Calculations on an O interstitial complexed with a Nb dopant on a Zr site (O_i–Nb_Zr) in baddeleyite (zirconium(IV) oxide) (charge -2, spin 1/2, about C1 symmetry, nucleus: Zr with 7 O at 2.05 to 2.38 Å, 3.42 Å from the atom with the most spin) with r2SCAN on HSE06 geometries (remark: hardly checked against measurements for such a metal; the isotropic part is numerically unsure by about 3 MHz; the isotropic part lacks core polarization; in a test radical the isotropic part was over 25% off the all-electron value) yield a ⁹¹Zr isotropic hyperfine coupling constant of -4.41 MHz.

Calculations on Al on Si's site next to Y on Zr's site in ZrSiO4 in I41/amd (charge -1, spin 1/2, about Cs symmetry, nucleus: Zr with 8 O at 2.11 to 2.28 Å, 2.28 Å from the atom with the most spin) with HSE06 (remark: the isotropic part is numerically unsure by about 3 MHz; the isotropic part lacks core polarization) yield a ⁹¹Zr isotropic hyperfine coupling constant of 7.87 MHz.